Calculated properties

Hf₂S₂Se₄Ta (Cm), isolated sheet, layer count 2 by LDA -> E_vac − EF 5.35 eV